| formula | system | functional | H-C distance at the transition state (a bond that the reaction forms) [Å] | Co-O distance at the transition state (a bond that the reaction forms) [Å] | O-H distance at the transition state (a bond that the reaction breaks) [Å] | Co-C distance at the transition state (a bond that the reaction breaks, shortest of 5) [Å] | Co-C distance at the transition state (a bond that the reaction breaks, longest of 5) [Å] | lower bound on the transition state's imaginary frequency [cm-1] |
|---|---|---|---|---|---|---|---|---|
| α-cristobalite SiO2(101) with 4.9 single silanols per nm² | reaction O-H* + CoCp2 → O-Co(C5H5)* + CpH (first ligand exchange), 1.63 nm² cell | r2SCAN+rVV10 | 1.40 | 1.93 | 1.22 | 2.16 | 3.43 | 1176 |